DFT results

| Crystal | Symmetry | Method | Result |
|---|---|---|---|
| Ba8NiIn2 | C2/m | r2SCAN meta-GGA | Bader volume averaged over Ba sites 48.7 Å3; Bader volume averaged over Ni sites 40.2 Å3; Bader volume averaged over In sites 65.2 Å3 |
| orthorhombic CdGdCsSe3 | Cmcm | r2SCAN+rVV10 | Bader volume averaged over Cs sites 38.1 Å3; Bader volume averaged over Gd sites 17.6 Å3; Bader volume averaged over Cd sites 20.1 Å3; Bader volume averaged over Se sites 37.6 Å3 |
| hexagonal Zr2MgC | P6_3/mmc | r2SCAN meta-GGA | Bader volume averaged over Mg sites 16.0 Å3; Bader volume averaged over Zr sites 22.6 Å3; Bader volume averaged over C sites 15.3 Å3 |
| cubic PbHgCa2 | Fm-3m | r2SCAN meta-GGA | Bader volume averaged over Ca sites 15.5 Å3; Bader volume averaged over Hg sites 37.0 Å3; Bader volume averaged over Pb sites 46.0 Å3 |